Simulation summary

formula	symmetry	functional	energy relative to the P21/m structure [meV/atom]
AuKRbAs	Ama2	OFR2	2.93